DFT results

crystal & case & method & remark & change in initial-state Si 2p binding energy caused by the defect at one atom 0.0 Å from its centre [eV] & defect-induced O 1s core-level binding energy shift (initial-state approximation, mean of 3 atoms at 1.6 Å from the defect centre) [eV] & defect-induced Si 2p core-level binding energy shift (initial-state approximation, mean of 2 atoms at 3.0 Å from the defect centre) [eV] & change in initial-state Si 2p binding energy caused by the defect at one atom 3.1 Å from its centre [eV] & change in initial-state O 1s binding energy caused by the defect at one atom 3.3 Å from its centre [eV] & change in initial-state O 1s binding energy caused by the defect at one atom 3.5 Å from its centre [eV] \\
\hline
SiO2 on (001) silicon (model 2) & Si dangling bond (backed by three O) (charge 0; spin moment 1 μB; 2.6 Å into the amorphous SiO2 from the interface; nearest its centre are Si at 0.0 Å, O at 1.6 Å and O at 1.6 Å) in a stack & PBEsol on HSE06 geometries & atoms' shifts narrowly missed their lab check; one small model of the interface & 0.28 & 0.10 & 0.02 & 0.03 & 0.01 & 0.01 \\